* V₃TlO₈ (P2/c, No. 13): r²SCAN+rVV10 bulk modulus 31 GPa
* Sn₃Pb₇Au₃Pt₇Sc₃Th₇ (R3m, No. 160): HSE06 with spin-orbit coupling excess of the least direct gap over the band gap by HSE06 with spin-orbit coupling 0.11 eV, narrowing of HSE06's band gap by spin-orbit coupling 0.16 eV
* lanthanum sesquioxide (P4₂/nmc, No. 137): r2SCAN meta-GGA energy above competing phases 40 meV/atom
* GaGeTe (P63mc): HSE06 hybrid DFT theoretical least direct gap 0.88 eV
* SnAu₄Pd₅ (Cmmm, No. 65): r2SCAN meta-GGA magnetic moment 0.00 μB per atom
* Ta₂NaCs₂As₄O₁₂Cl (Fd-3, No. 203): HSE06 hybrid DFT theoretical least direct gap 4.35 eV, theoretical band gap with spin-orbit coupling 4.29 eV
* Ga₂Ni₃Mg₄O₁₀ (P-1, No. 2): HSE06 hybrid DFT theoretical least direct gap 4.56 eV, density 5.24 g/cm³, energy above competing phases 53 meV/atom
* LaZnSbO (R-3m): HSE06 hybrid DFT volume 22.2 Å³ per atom
* Ni₅Ca₂O₁₂ (P-1, No. 2), face: (0 0 1): r²SCAN+U+rVV10 share of the equilibrium shape on its main form of face 33 %, flatness of the equilibrium shape 1.52, elongation of the equilibrium shape 1.22, sphericity of the equilibrium shape 0.87, share of the equilibrium shape on {001} 33 %
* NiMo₃B₃ (Cmcm, No. 63): r2SCAN meta-GGA formation energy -0.51 eV per atom
* KTlAl2As4S10 (P1), Ge on As's site: the study of a defect (r²SCAN, against HSE06's band edges, with one trapped carrier's self-interaction removed) dopant's formation energy in mid-gap 1.04 eV
* VTaCs₂N₄ (F-43m, No. 216): r2SCAN meta-GGA volume 19.8 Å³ per atom
* ZrRh2SnSb2 (P-4m2): HSE06 hybrid DFT theoretical band gap 0.00 eV
* Ru₂Ni₈PrLa(103) surface (Pmm2, No. 25): r2SCAN meta-GGA surface energy 1.72 J/m²
* SnGeAs (R-3m, No. 166): r²SCAN+rVV10 shear modulus 31 GPa, Young's modulus 78 GPa
* BeMgTe₂ (Pna2₁, No. 33), Sb substitutional on Te: the study of a defect (r²SCAN+rVV10, against HSE06's band edges) defect's formation energy in mid-gap, under the growth that favours it 0.60 eV